- HfTi3P5 (hafnium titanium phosphide) (Cm): r²SCAN optical reflectance for 589 nm light 48.53 %, 589 nm refractive index 3.309, extinction coefficient at 589 nm 2.674, 193 nm refractive index 1.678, extinction coefficient at 193 nm 2.061